First-principles data

We ran ωB97M-V//PBE0-D3(BJ) on the gas-phase reaction V(NEtMe)4 → V(NEtMe)3 + NEtMe (remark: not checked against measurements) and found that its DH_298 (bond dissociation enthalpy) is 269.0 kJ/mol, its reaction Gibbs free energy at 298 K and 1 bar is 207 kJ/mol, its reaction Gibbs free energy at 500 K and 1 bar is 165 kJ/mol and its reaction Gibbs free energy at 700 K and 1 bar is 123 kJ/mol.